Relaxed structures from a DFT study of a vacancy of O next to interstitial H in SnO (P4/nmm)

They can include metastable forms, forms that only their symmetry keeps from distorting, and reference structures, such as a clean host or a free molecule. Many lattices were held, and may come from another functional. Learned potentials proposed many of the starting structures, and made any amorphous part.

A supercell with the defect (1 H, 35 O and 36 Sn atoms, charge +1), relaxed in r2SCAN:
72
Lattice="-3.8079 3.8079 -9.8774 11.4238 0 0 -3.8079 -11.4238 0" pbc="T T T"
O 2.854 -6.714 -9.872
O -4.758 -6.598 -9.869
O 4.707 -4.726 -9.873
O -4.772 -2.84 -9.859
O -0.861 -2.824 -9.853
O -4.734 0.941 -9.867
O 2.787 0.92 -9.875
O -2.805 2.845 -9.865
O 0.983 -4.794 -9.774
O 0.941 2.893 -9.796
Sn -6.664 -6.655 -8.72
Sn 0.952 -6.73 -8.702
Sn -2.848 -6.597 -8.709
Sn 0.968 -2.935 -8.664
Sn -2.844 -2.842 -8.723
Sn 4.745 -2.831 -8.731
Sn -2.832 0.942 -8.723
Sn 4.762 0.939 -8.737
Sn 0.948 1.026 -8.684
Sn -4.746 -8.579 -6.085
Sn -0.967 -8.571 -6.077
Sn 2.87 -8.573 -6.114
Sn 2.853 -4.753 -6.103
Sn -0.935 -4.747 -6.073
Sn 6.662 -4.744 -6.122
Sn -0.939 -0.962 -6.064
Sn 2.861 -0.93 -6.074
Sn 6.663 -0.948 -6.087
O 0.954 -8.557 -4.971
O 2.861 -6.668 -4.972
O -4.753 -6.649 -4.981
O 4.753 -4.757 -4.977
O -2.848 -4.743 -4.961
O 2.853 -2.856 -4.958
O -2.864 -8.559 -4.906
O 4.783 -8.573 -4.949
O -0.95 -6.662 -4.935
O 0.967 -4.769 -4.921
O -0.932 -2.861 -4.895
O 6.655 -2.856 -4.943
O -2.853 -0.969 -4.93
O 0.968 -0.951 -4.9
O 4.763 -0.934 -4.919
O -0.944 0.946 -4.928
O 2.85 0.975 -4.907
O 6.674 0.961 -4.946
Sn 0.973 -6.671 -3.8
Sn 4.767 -6.659 -3.818
Sn -2.869 -6.646 -3.798
Sn -2.867 -2.861 -3.785
Sn 0.979 -2.86 -3.768
Sn 4.756 -2.855 -3.798
Sn 8.571 0.95 -3.786
Sn 0.952 0.954 -3.754
Sn 4.772 0.974 -3.783
Sn -0.961 -8.532 -1.155
Sn -0.933 -4.759 -1.175
Sn 2.851 -4.766 -1.166
Sn 6.696 -4.741 -1.185
Sn 10.493 -0.974 -1.154
Sn 6.639 -0.942 -1.152
Sn 2.896 -8.566 -1.143
Sn 6.642 -8.587 -1.137
Sn 2.875 -0.92 -1.137
H 4.731 -4.721 -0.064
O 8.563 -4.744 -0.064
O 2.861 -10.468 0
O 0.993 -8.513 -0.031
O 6.587 -6.592 -0.009
O 0.982 -4.78 -0.04
O 2.907 -2.884 -0.009
O 8.544 -1 -0.031

A supercell with the defect (1 H, 35 O and 36 Sn atoms, charge +1), relaxed in HSE06:
72
Lattice="-3.8079 3.8079 -9.8774 11.4238 0 0 -3.8079 -11.4238 0" pbc="T T T"
O -0.948 -6.66 -9.874
O 2.854 -6.715 -9.871
O -4.759 -6.598 -9.87
O 4.705 -4.727 -9.875
O -4.774 -2.843 -9.861
O -0.863 -2.826 -9.855
O -4.734 0.943 -9.869
O 2.787 0.919 -9.875
O -2.804 2.847 -9.866
O 0.984 -4.795 -9.776
O 0.94 2.892 -9.799
Sn -6.663 -6.655 -8.727
Sn 0.953 -6.728 -8.708
Sn -2.85 -6.6 -8.715
Sn 0.966 -2.938 -8.675
Sn -2.847 -2.845 -8.73
Sn 4.745 -2.833 -8.739
Sn -2.833 0.945 -8.731
Sn 4.765 0.94 -8.744
Sn 0.946 1.029 -8.694
Sn -4.747 -8.576 -6.076
Sn -0.965 -8.572 -6.069
Sn 2.87 -8.573 -6.103
Sn 2.855 -4.755 -6.092
Sn -0.935 -4.748 -6.066
Sn 6.661 -4.744 -6.111
Sn -0.94 -0.96 -6.06
Sn 2.86 -0.931 -6.07
Sn 6.664 -0.948 -6.079
O 0.954 -8.559 -4.968
O 2.861 -6.668 -4.967
O -4.753 -6.648 -4.976
O 4.752 -4.757 -4.972
O -2.847 -4.744 -4.961
O 2.852 -2.855 -4.959
O -2.863 -8.558 -4.907
O 4.784 -8.571 -4.946
O -0.95 -6.663 -4.935
O 0.967 -4.769 -4.921
O -0.931 -2.86 -4.898
O 6.655 -2.856 -4.942
O -2.852 -0.969 -4.931
O 0.967 -0.951 -4.905
O 4.764 -0.934 -4.921
O -0.945 0.947 -4.93
O 2.849 0.974 -4.909
O 6.675 0.961 -4.944
Sn 0.972 -6.67 -3.807
Sn 4.766 -6.659 -3.82
Sn -2.867 -6.647 -3.806
Sn -2.865 -2.86 -3.794
Sn 0.978 -2.858 -3.779
Sn 4.756 -2.853 -3.804
Sn 0.951 0.953 -3.765
Sn 4.771 0.972 -3.79
Sn 8.572 0.95 -3.793
Sn -0.932 -4.759 -1.17
Sn 2.843 -4.767 -1.16
Sn 6.703 -4.74 -1.179
Sn 2.891 -8.568 -1.136
Sn 6.642 -8.588 -1.131
Sn -0.962 -8.535 -1.149
Sn 10.492 -0.972 -1.148
Sn 2.873 -0.921 -1.132
Sn 6.642 -0.941 -1.143
H 4.721 -4.721 -0.056
O 8.564 -4.743 -0.064
O 0.992 -8.515 -0.03
O 6.587 -6.59 -0.011
O 0.98 -4.781 -0.038
O 2.904 -2.885 -0.01
O 8.544 -0.999 -0.029

A supercell with the defect (1 H, 35 O and 36 Sn atoms, charge +1), relaxed in PBEsol:
72
Lattice="-3.8079 3.8079 -9.8774 11.4238 0 0 -3.8079 -11.4238 0" pbc="T T T"
O 2.851 -6.714 -9.868
O -4.756 -6.596 -9.868
O 4.706 -4.727 -9.875
O -4.772 -2.84 -9.86
O -0.859 -2.82 -9.852
O -4.735 0.941 -9.87
O 2.785 0.916 -9.873
O -2.804 2.846 -9.866
O 0.981 -4.793 -9.765
O 0.943 2.892 -9.79
Sn -6.664 -6.655 -8.712
Sn 0.949 -6.733 -8.691
Sn -2.845 -6.593 -8.701
Sn 0.968 -2.924 -8.65
Sn -2.844 -2.841 -8.718
Sn 4.743 -2.829 -8.725
Sn -2.832 0.939 -8.718
Sn 4.762 0.935 -8.731
Sn 0.948 1.017 -8.671
Sn -4.744 -8.58 -6.093
Sn -0.966 -8.574 -6.086
Sn 2.872 -8.572 -6.123
Sn 2.852 -4.754 -6.111
Sn -0.934 -4.746 -6.084
Sn 6.664 -4.744 -6.132
Sn -0.939 -0.961 -6.075
Sn 6.661 -0.95 -6.096
Sn 2.865 -0.929 -6.081
O 0.956 -8.557 -4.972
O 2.86 -6.666 -4.97
O -4.749 -6.65 -4.982
O 4.754 -4.759 -4.978
O -2.846 -4.742 -4.961
O 2.852 -2.857 -4.961
O 6.674 0.962 -4.951
O -2.862 -8.562 -4.906
O 4.784 -8.572 -4.948
O -0.949 -6.665 -4.939
O 0.965 -4.77 -4.92
O -0.93 -2.857 -4.899
O 6.656 -2.859 -4.942
O -2.854 -0.971 -4.935
O 0.97 -0.95 -4.903
O 4.765 -0.937 -4.912
O -0.945 0.946 -4.929
O 2.853 0.975 -4.905
Sn 0.972 -6.672 -3.793
Sn 4.769 -6.659 -3.81
Sn -2.866 -6.646 -3.792
Sn -2.867 -2.86 -3.779
Sn 0.979 -2.859 -3.763
Sn 4.756 -2.858 -3.789
Sn 8.571 0.949 -3.779
Sn 4.775 0.976 -3.773
Sn 0.952 0.954 -3.746
Sn -0.962 -8.531 -1.164
Sn -0.932 -4.759 -1.187
Sn 2.859 -4.766 -1.175
Sn 6.689 -4.74 -1.194
Sn 10.492 -0.973 -1.161
Sn 6.635 -0.943 -1.157
Sn 2.904 -8.563 -1.149
Sn 6.636 -8.587 -1.139
Sn 2.88 -0.919 -1.141
H 4.733 -4.724 -0.054
O 8.564 -4.745 -0.068
O 2.862 -10.467 -0.002
O 0.996 -8.51 -0.036
O 6.584 -6.59 -0.007
O 0.983 -4.779 -0.043
O 2.909 -2.884 -0.007
O 8.542 -1.002 -0.031

A supercell with the defect (1 H, 35 O and 36 Sn atoms, charge +1), relaxed in RPBE:
72
Lattice="-3.8079 3.8079 -9.8774 11.4238 0 0 -3.8079 -11.4238 0" pbc="T T T"
O -4.734 -6.568 -9.86
O -4.725 0.955 -9.874
O -2.775 2.855 -9.862
O 2.84 -6.736 -9.848
O -4.786 -2.852 -9.847
O -0.823 -2.78 -9.829
O 2.77 0.901 -9.849
O 0.983 -4.793 -9.709
O 0.934 2.885 -9.737
Sn 0.934 -6.756 -8.663
Sn -6.657 -6.65 -8.685
Sn -2.831 -6.57 -8.676
Sn -2.838 -2.828 -8.689
Sn 4.727 -2.828 -8.704
Sn -2.825 0.93 -8.703
Sn 4.762 0.939 -8.707
Sn 0.983 -2.9 -8.612
Sn 0.94 0.987 -8.638
Sn 2.886 -8.561 -6.152
Sn 6.671 -4.733 -6.158
Sn -4.746 -8.592 -6.106
Sn -0.977 -8.59 -6.111
Sn 2.843 -4.772 -6.133
Sn -0.925 -4.739 -6.098
Sn -0.938 -0.965 -6.099
Sn 6.646 -0.967 -6.114
Sn 2.885 -0.912 -6.097
O 0.96 -8.553 -5.004
O -0.963 -6.677 -4.955
O -4.736 -6.64 -4.999
O 4.749 -4.766 -5.002
O -2.832 -4.726 -4.954
O 2.852 -2.86 -4.987
O 6.678 0.966 -4.977
O -2.877 -8.582 -4.891
O 4.796 -8.569 -4.923
O 2.866 -6.673 -4.944
O 0.962 -4.779 -4.894
O 6.643 -2.87 -4.917
O -0.913 -2.843 -4.882
O -2.87 -0.985 -4.95
O 0.987 -0.935 -4.914
O 4.769 -0.935 -4.871
O -0.959 0.925 -4.914
O 2.866 0.985 -4.87
Sn 0.963 -6.688 -3.766
Sn -2.866 -6.647 -3.769
Sn 4.784 -6.649 -3.782
Sn 4.742 -2.876 -3.759
Sn 8.558 0.933 -3.756
Sn -2.862 -2.857 -3.744
Sn 0.996 -2.847 -3.737
Sn 0.949 0.943 -3.707
Sn 4.792 0.996 -3.744
Sn 6.616 -8.597 -1.153
Sn -0.959 -8.522 -1.191
Sn 2.93 -8.539 -1.166
Sn -0.94 -4.764 -1.205
Sn 2.865 -4.772 -1.229
Sn 6.673 -4.728 -1.234
Sn -0.928 -0.971 -1.19
Sn 6.612 -0.959 -1.178
Sn 2.901 -0.915 -1.152
H 4.748 -4.708 -0.251
O 1.022 -8.477 -0.051
O 8.565 -4.736 -0.052
O 8.525 -1.015 -0.062
O 2.857 -10.467 -0.03
O 8.492 -8.541 -0.011
O 6.567 -6.574 -0.031
O 0.972 -4.79 -0.05
O 2.919 -2.913 -0.024
